DFT results

## NiTeS (space group P3m1)
LDA results
average volume per atom: 17.6 Å³/atom

## Sr₄Te₃ (space group R3̄m)
PBEsol results
average volume per atom: 39.5 Å³/atom